DFT results

According to r²SCAN, CuAlSeS [I212121] (at 300 K) has a median heat-carrier MFP of 140 nm, a v_median of heat-carrying phonons of 2.6 km/s and a thermal-conductivity-weighted median phonon lifetime of 51 ps.

At the r²SCAN level, orthorhombic K3Cu2O4 [Cmcm] (calculated at 300 K) shows a frequency below which phonons contribute 50% of κL in 100 nm grains of 68 cm⁻¹ and a frequency below which phonons contribute 90% of κL in 100 nm grains of 356 cm⁻¹.

According to r2SCAN + spin-orbit coupling, electron carriers in rhombohedral YI3 [R-3] has a maximum PF/τ at 300 K of 24 ×10¹⁰ W/(m K² s), a maximum PF/τ at 600 K of 35 ×10¹⁰ W/(m K² s) and a maximum PF/τ at 900 K of 40 ×10¹⁰ W/(m K² s).

At the HSE level, electron carriers in hexagonal DyCuPb [P63mc] shows a S (600 K, doping 1e+18 cm⁻³) of -20 μV/K, a S (600 K, doping 1e+19 cm⁻³) of -20 μV/K, a S (600 K, doping 1e+20 cm⁻³) of -20 μV/K and a S (600 K, doping 1e+21 cm⁻³) of -22 μV/K.

According to r2SCAN + spin-orbit coupling, electron carriers in pyroxene-type BiGaO3 has a S (900 K, doping 1e+18 cm⁻³) of -517 μV/K, a S (900 K, doping 1e+19 cm⁻³) of -321 μV/K and a S (900 K, doping 1e+20 cm⁻³) of -144 μV/K.

At the r2SCAN+U level, trigonal LiCaVF6 [P312] (calculated at 300 K) shows a phononic part of the thermal conductivity for heat flow along the crystallographic a axis of 3.2 W/m-K, a lattice thermal conductivity along the b axis of 3.2 W/m-K and a κL,c of 3.6 W/m-K.

At the HSE06 + spin-orbit coupling level, holes in tetragonal In2AsP [P-4m2] shows a maximum PF/τ at 300 K of 8.8 ×10¹⁰ W/(m K² s), a maximum PF/τ at 600 K of 31 ×10¹⁰ W/(m K² s) and a maximum PF/τ at 900 K of 61 ×10¹⁰ W/(m K² s).

At the r2SCAN+rVV10 level, cubic Cs2ZrCl6 [Fm-3m] shows a root-mean-square displacement of Cs along one axis at 0 K of 0.051 Å, a root-mean-square displacement of Zr along one axis at 0 K of 0.045 Å and a root-mean-square displacement of Cl along one axis at 0 K of 0.065 Å.